Calculated properties

SiHOC(CH$_{3}$)(CHC(CH$_{3}$)(O))(ads) on Ir(111) by RPBE//rev-vdW-DF2 (remark: the same calculation in rev-vdW-DF2 missed its lab check) → formation energy ΔE$_{f}$ with respect to gaseous CH$_{4}$, H$_{2}$O, SiH$_{4}$ and H$_{2}$ 4.78 eV
AlSb (space group F-43m), B on Sb's site, charge -2 by HSE06 → d(B–Al) for the 4 closest Al atoms 2.13 Å, B–Al bond-stretching stiffness for each of the 4 Al atoms closest to B 6.6 eV/Å²
bare Co(0001), butylphosphonic acid adsorbed, 1.47 nm² cell by optB88-vdW//r2SCAN+rVV10 (remark: not checked against measurements) → adsorption energy for molecular (undissociated) adsorption, negative if favourable -1.36 eV
reduced-density amorphous SiO$_{2}$, one He atom, diffusion bottleneck in a single cell, its center 3.31 Å from the closest atom of the guest-free glass, closest contact d(He–O) = 3.30 Å by r2SCAN on r2SCAN+rVV10 geometries (remark: not checked against measurements; the glass is a bond-switching model; the top is approximate, as no saddle converged) → permeation activation energy E$_{P}$ (maximum along the most favorable pathway through the glass, measured from the free gas) 0.00 eV, percolation barrier for diffusion through the glass, measured from the deepest site 0.00 eV
amorphous In-Ga-Zn-O (In:Ga:Zn = 1:1:4), In atom (with a share of the trapped electrons; neighbours O at 2.10, 2.20, 2.30 and 2.40 Å; nearest metal Zn at 2.68 Å; 4.08 Å from the defect) at interstitial H (charge -1; as a hydroxyl; nearest metals Ga at 2.4 Å, Zn at 2.5 Å, Zn at 2.6 Å, Ga at 2.8 Å and Ga at 3.0 Å) by r2SCAN (remark: such values missed their lab check, which had only other elements; a learned potential made the glass; it may ionize in a larger cell; metals trap two of the electrons, and in HSE06 such forms are almost never as stable as charge +1) → quadrupole coupling constant C_Q of ¹¹⁵In -232 MHz, asymmetry parameter of the nuclear quadrupole interaction 0.36
single Bi atom on freestanding 1T-PtSe$_{2}$ monolayer with two Se vacancies at nearest sites on opposite faces, at its adsorption site by r2SCAN+rVV10 (remark: this method missed its lab check) → distance of the atom from the monolayer mid-plane 1.73 Å
otherwise clean GaN(10-10), band of the Ga-H stretch of GaH bonded to three N (one mode per cell) at the reacting site before the step H* + H* → H2(g) (at two bonded surface atoms (Ga-H and N-H)), A$_{cell}$ = 1.3 nm² by rev-vdW-DF2 → average interatomic distance in the bonds that stretch 1.557 Å
H-covered Ru(0001) (1 ML, fcc sites), reaction aniline → NHPh* + H* (by N-H scission), 10 Pa gas pressure, 1.01 nm² cell by transition-state theory on optB88-vdW//r2SCAN+rVV10 (remark: r2SCAN+rVV10 missed its lab check on sticking probabilities) → Arrhenius activation energy E$_{a}$ with the adsorbed state as initial state, T = 250 °C 1.86 eV, log10 k$_{fwd}$ (k$_{fwd}$ in s⁻¹, adsorbed reactant) at 250 °C -5.6, log10 of the backward rate constant (s⁻¹) at 250 °C 12.3, log10 of the reactive uptake coefficient at 250 °C -15.5
Ir(CH$_{2}$CHCH$_{2}$)(CO)$_{3}$* → Ir(CH$_{2}$CHCH$_{2}$)(CO)$_{2}$* + CO* over the Si-terminated (011) facet of IrSi (b < a < c) by r2SCAN+rVV10//rev-vdW-DF2 (remark: the same calculation in rev-vdW-DF2 missed its lab check) → E$_{TS}$ − E$_{IS}$, with the adsorbed reactant as initial state 0.29 eV, E$_{TS}$ relative to the gas-phase reactant -3.24 eV
fluorinated TiO$_{2}$(110) (rutile, rearranged, with terminal F and μ-F) + 3.5 adsorbed HF per nm², removal of one surface atom as H2O(g), A = 1.15 nm² per surface cell by r2SCAN+rVV10 (remark: not checked against measurements; a rebuilt layer, which a real surface needn't reach; an upper bound; sensitive to the slab's thickness) → lowest removal energy found among the sites, with any ligands supplied by the surface 1.31 eV
Si, interstitial N (N$_{\mathrm{i}}$) by DD-RSH-CAM (remark: a lower state may be missing; unreliable, as a larger cell changes the relaxation energy greatly; this method missed its lab check on levels) → ⟨ħω⟩ (e⁻ capture, initial q = +1) 23 meV
Ga$_{2}$O$_{3}$ in the amorphous state, O atom (bonded to 3 Ga; 3.02 Å from the defect) at interstitial H (charge +1; as a hydroxyl; nearest metals Ga at 2.5 Å, Ga at 2.7 Å, Ga at 2.8 Å, Ga at 2.8 Å and Ga at 2.8 Å) by HSE06 on r2SCAN geometries (remark: such values missed their lab check; a learned potential made the glass) → NQCC C_Q for ¹⁷O 5.89 MHz